{"formula": "HfS2", "case": "sheet, two layers, turned 180°, S over S", "xc": "PBE+D3(BJ)", "lattice constant a [angstrom]": 3.606, "mean nearest-neighbor separation [angstrom]": 2.539, "height difference Δz between the highest and lowest atoms [angstrom]": 9.232, "vertical separation of the two layer centers [angstrom]": 6.324}
{"formula": "HfS2Se2Zr", "sg": "Pm", "xc": "LDA", "remark": "doubtful: it includes the strain energy of another functional's geometry", "ΔE_f [eV/atom]": -1.5}
{"formula": "Al2Ga2P3As", "sg": "Pm", "case": "2 + 2 superlattice", "xc": "HSE06@PBE", "calculated E_gap [eV]": 2.0}
{"formula": "S2Se2TaW", "sg": "Pm", "xc": "r²SCAN+D3(BJ)", "density of states within about 0.4 eV of the Fermi energy [states/eV per atom]": 0.382}
{"formula": "S2Se2SnZr", "sg": "P3m1", "case": "superlattice period 4 + 4", "xc": "PBE+D3(BJ)", "remark": "doubtful: the gap is so narrow that the bands may be inverted", "m_h* (harmonic average over directions) [m_e]": 0.260}
{"formula": "PtSSe", "case": "sheet, bilayer, 180° twist, Se on top of Pt", "xc": "PBE", "remark": "doubtful", "VBM depth below vacuum [eV]": 6.0}
{"formula": "Cu2Mg2SbSn", "sg": "P-4m2", "case": "superlattice period 1 + 1", "xc": "PET-OMat-S (machine-learned potential)", "ΔE_f [eV/atom]": -0.2}
{"formula": "PbSiTi2", "sg": "Pmmm", "xc": "LDA", "remark": "doubtful: the cell's symmetry or starting geometry may have kept it from a lower structure", "cell volume per atom [A^3/atom]": 17}
{"formula": "BaHfO6SnSr", "sg": "F-43m", "case": "superlattice period 1 + 1", "xc": "r2SCAN", "density [g cm⁻³]": 7.353, "mean nearest-neighbor separation [angstrom]": 2.229, "lattice constant a [angstrom]": 8.235, "mean separation ⟨d⟩ between hafnium and its 6 closest neighbors [angstrom]": 2.060, "mean separation ⟨d⟩ between tin and its 6 closest neighbors [angstrom]": 2.058}
{"formula": "Ag2BiLi4Sb", "sg": "P-4m2", "case": "superlattice period 2 + 2", "xc": "r2SCAN", "density [g cm⁻³]": 6.328, "mean nearest-neighbor separation [angstrom]": 2.886, "lattice constant a [angstrom]": 4.740, "cell length c [angstrom]": 13.41, "mean separation ⟨d⟩ between bismuth and its 8 closest neighbors [angstrom]": 2.937, "mean separation ⟨d⟩ between antimony and its 8 closest neighbors [angstrom]": 2.870}
{"formula": "Al2SeS", "case": "sheet, two layers, parallel, Se over S", "xc": "r²SCAN+D3(BJ)", "binding energy per unit area between the two layers [J m⁻²]": 0.157}
{"formula": "copper indium oxide", "sg": "P3m1", "xc": "LDA", "density of states within about 0.4 eV of the Fermi energy [states/eV per atom]": 0.377}